At the r2SCAN+rVV10 level, YbHg (100) [Pm-3m] on top of IrF3 (01-12) [R-3c] (remark: this method failed a lab check: work of separation) shows an ideal work of separation of 3.86 J m⁻².

At the r2SCAN+rVV10 level, Ir3Si (001) [I4/mcm] on top of BaSe (100) [Fm-3m] (remark: this method failed a lab check: work of separation) shows an ideal work of separation of 1.59 J m⁻².